Simulation summary

| compound | system | method | remark | initial-state In 1s core-level binding energy shift relative to the In average in the defect-free film [eV] | In 1s BE shift (initial state only, same atom, defective minus pristine) [eV] |
|---|---|---|---|---|---|
| amorphous InGaZnO4 (cooled at 270 K/ps) | In atom (bonded to 5 O; 3.85 Å from the defect) at interstitial H (charge -1; as H on metal; nearest metals Ga at 1.6 Å, Zn at 2.3 Å, Zn at 2.5 Å, In at 3.1 Å and Ga at 3.1 Å) | r2SCAN meta-GGA | not checked against measurements; a learned potential made the glass; usually not the lowest form at this charge; without the cell's charged background, about 0.2 eV higher per unit of positive charge; with the core hole its sign may differ | 0.13 | -0.12 |